First-principles data

r2SCAN+rVV10 gives the etch step (*Si)GeCl3 + H(g) → *Si• + GeHCl3(g) (H• breaking the last Ge-Si back bond, from the Ge side) on Si(111) whose top-layer Si atoms each carry one H (1.15 nm² slab cell) (remark: its electronic state is in doubt; the saddle covers only a later part of the step) a vibrational zero-point correction to ΔE‡, relative to the first structure on the path of -0.01 eV.
r2SCAN+rVV10 gives the etch step (*O)3SiF + MeOH(g) → (*O)2SiF(OCH3) + *OH (MeOH breaking the Si-O back bond) on amorphous SiO2 with 4.1 OH per nm² (at the Si that starts bonded to F at 1.58, O at 1.60, O at 1.61 and O at 1.63 Å, whose 1.63 Å bond breaks, 1.45 nm² cell) (remark: one patch of a glass that a learned potential made; one site of one small amorphous model; the reference surface relaxed to a lower form; the surface is metastable, as it has a lower form) a ZPE correction to E_a (adsorbed state → TS) of -0.11 eV, a zero-point energy correction to the TS energy with respect to the isolated reactants of -0.04 eV, a vibrational zero-point correction to ΔE_ads of the unreacted molecule of 0.07 eV and a zero-point energy correction to the reaction energy relative to the separated reactants of 0.04 eV.